Calculated properties

crystal  symmetry  functional  density of states within about 0.2 eV of the Fermi energy [states/eV per atom]  ⟨v_F⟩ [10⁵ m/s]  spin polarization near E_F [%]  max. atomic spin moment m_s [μB]
MnNi2Si  Fm-3m  LDA  0.651  4.040  -30.66  3.385